Simulation summary

Q: What does PBEsol on r2SCAN geometries give for Ta solute in WC (tungsten carbide) (P-6m2, #187) (rich limits from the elemental reference phases or the onset of spontaneous vacancy formation, neglecting secondary compound phases) (remark: the same calculation in r2SCAN missed its lab check)?
A: The equilibrium activation energy of diffusion by W vacancies, from its most stable site (W-rich) is 10.55 eV and the equilibrium activation energy of diffusion by W vacancies, from its most stable site (C-rich) is 10.06 eV.